Task: estimate the r2SCAN+rVV10 result for the polar Pca2₁ phase of HfO₂ with 3.12 cat.% Ca and compensating vacancies on 1.56% of O sites (stress-free, one quasi-random Hf31CaO63 cell) (remark: not checked against measurements).
Answer: Hill bulk modulus, BH 222 GPa and isotropic aggregate shear modulus, (GV + GR)/2 113 GPa

Q: What does r2SCAN+rVV10 give for tetragonal Hf₀.₅Zr₀.₅O₂:C (P42/nmc, C at 3.12% of cations) (stress-free, one quasi-random Zr16Hf15CO64 cell) (remark: not checked against measurements; the tetragonal cell is distorted, and is tetragonal only on average)?
A: The Hill bulk modulus, BH is 183 GPa and the isotropic aggregate shear modulus, (GV + GR)/2 is 50 GPa.

Task: estimate the GGA-PBEsol result for polar orthorhombic (Pca21) ZrO2 with Gd on 6.25% of the cation sites, Ge on 3.12% of the cation sites and compensating vacancies on 1.56% of the O sites (stress-free, one quasi-random Zr29Gd2GeO63 cell) (remark: not checked against measurements).
Answer: Hill bulk modulus, BH 191 GPa and isotropic aggregate shear modulus, (GV + GR)/2 82 GPa

Task: estimate the r2SCAN+rVV10 result for the polar Pca2₁ phase of Hf₀.₅Zr₀.₅O₂ with 9.38 cat.% Mg and compensating vacancies on 4.69% of O sites (stress-free, one quasi-random Zr15Hf14Mg3O61 cell) (remark: not checked against measurements).
Answer: Hill bulk modulus, BH 195 GPa and isotropic aggregate shear modulus, (GV + GR)/2 86 GPa

Q: What does DFT-LDA give for Al,F-codoped polar orthorhombic HfO₂ (Pca2₁) with Al on 6.25% of cation sites and F on 3.12% of anion sites (stress-free, one quasi-random Hf30Al2O62F2 cell) (remark: not checked against measurements)?
A: The Hill bulk modulus, BH is 222 GPa and the isotropic aggregate shear modulus, (GV + GR)/2 is 103 GPa.

Q: What does HSE give for polar orthorhombic (Pca21) Hf₀.₅Zr₀.₅O₂ with La on 6.25% of the cation sites and Ta on 6.25% of the cation sites (stress-free, one quasi-random Hf14Zr14La2Ta2O64 cell) (remark: not checked against measurements)?
A: The Hill bulk modulus, BH is 199 GPa and the isotropic aggregate shear modulus, (GV + GR)/2 is 103 GPa.

Task: estimate the r2SCAN+rVV10 result for the polar Pca2₁ phase of Hf₀.₇₅Zr₀.₂₅O₂ with 12.5 cat.% La and compensating vacancies on 3.12% of O sites (stress-free, one quasi-random Hf21Zr7La4O62 cell) (remark: not checked against measurements; uncertain, as one strain is very soft).
Answer: Hill bulk modulus, BH 202 GPa and isotropic aggregate shear modulus, (GV + GR)/2 80 GPa

Task: estimate the DFT-LDA result for polar orthorhombic (Pca21) HfO2 with N on 3.12% of the anion sites and F on 3.12% of the anion sites (stress-free, Hf32O60N2F2 cell) (remark: not checked against measurements).
Answer: Hill bulk modulus, BH 241 GPa and isotropic aggregate shear modulus, (GV + GR)/2 118 GPa

Q: What does r2SCAN+rVV10 give for HfO₂ in the polar orthorhombic phase (space group Pca2_1, No. 29) with uncompensated V_O on 6.25% of O sites (stress-free, Hf32O60 cell) (remark: not checked against measurements)?
A: The Hill bulk modulus, BH is 205 GPa and the isotropic aggregate shear modulus, (GV + GR)/2 is 115 GPa.

Task: estimate the r²SCAN result for polar orthorhombic (Pca21) Hf0.5Zr0.5O2 with Gd on 6.25% of the cation sites, Ce on 3.12% of the cation sites and compensating vacancies on 1.56% of the O sites (stress-free, one quasi-random Zr15Hf14Gd2CeO63 cell) (remark: not checked against measurements).
Answer: Hill bulk modulus, BH 204 GPa and isotropic aggregate shear modulus, (GV + GR)/2 99 GPa

Task: estimate the HSE result for polar orthorhombic Hf₀.₅Zr₀.₅O₂ with Ti substituting for 3.12% of the cations (stress-free, one quasi-random Zr16Hf15TiO64 cell) (remark: not checked against measurements).
Answer: Hill bulk modulus, BH 196 GPa and isotropic aggregate shear modulus, (GV + GR)/2 110 GPa

Task: estimate the DFT-LDA result for the polar Pca2₁ phase of Hf₀.₅Zr₀.₅O₂ with 12.5 cat.% Sm and compensating vacancies on 3.12% of O sites (stress-free, one quasi-random Hf14Zr14Sm4O62 cell) (remark: not checked against measurements; the polar phase is strongly distorted).
Answer: Hill bulk modulus, BH 219 GPa and isotropic aggregate shear modulus, (GV + GR)/2 89 GPa